[PBE+D3(BJ)] W3VS7Se (P3m1): net spin moment = 0.06 Bohr magnetons per atom